Calculated properties

crystal	symmetry	case	theory	remark	result
Ba₂RuFeO₆	Fm-3m	-	v2-sregTM	not the ground state	density of states within about 0.4 eV of the Fermi level 0.423 states/eV per atom; spin polarisation near the Fermi level 60.44 %; largest spin moment on one atom 3.803 μB
GaSi₃C₃N	Pm	Ge_C defect (site 2 of 3), 1/12 substitution	HSE	-	theoretical widest gap near the Fermi level 2.990 eV; theoretical gap between filled and empty levels 2.990 eV